Computed values

- tetragonal Zr4H5 [#111]: PET-OMat-S (machine-learned potential) C11 119.8 GPa, C12 122.0 GPa, C13 110.6 GPa, C33 152.9 GPa, C44 32.96 GPa
- HfGeO4 [P-4m2]: PBEsol C11 279.3 GPa, C12 259.7 GPa, C13 88.70 GPa, C33 255.3 GPa, C44 -77.09 GPa
- hexagonal InBP2 [#187]: rVV10 (remark: doubtful: the cell is unstable against strain in DFT) C11 103.7 GPa, C12 144.5 GPa, C13 6.62 GPa, C33 18.02 GPa, C44 2.41 GPa
- hexagonal SnZnO2 [#187]: MACE-MPA-0 (machine-learned potential) (remark: doubtful: the cell is unstable against strain in DFT) C11 108.2 GPa, C12 140.9 GPa, C13 76.85 GPa, C33 107.3 GPa, C44 8.14 GPa
- tetragonal NbNiAl2 [#139]: PBE (remark: doubtful: the cell is unstable against strain in DFT) C11 184.9 GPa, C12 94.19 GPa, C13 116.5 GPa, C33 202.0 GPa, C44 -23.61 GPa
- hexagonal K5AgSe3 [#189]: PET-MAD-S 1.6 (machine-learned potential) (remark: doubtful: the cell is unstable against strain in DFT) C11 28.10 GPa, C12 24.49 GPa, C13 -0.81 GPa, C33 23.56 GPa, C44 -2.92 GPa
- trigonal Ta2RuN3 [#143]: MACE-MPA-0 (machine-learned potential) C11 -314.1 GPa, C12 846.6 GPa, C13 157.7 GPa, C33 371.1 GPa, C44 -117.8 GPa
- Hf3Ge2 [P63/mmc]: PBE (remark: doubtful: the cell is unstable against strain in DFT) C11 100.1 GPa, C12 45.20 GPa, C13 67.17 GPa, C33 161.3 GPa, C44 -115.2 GPa